Calculated properties

## CsP4F13 (I-4, No. 82)
SevenNet-l3i5 (machine-learned potential) results
V/N: 17.6 Å³ per atom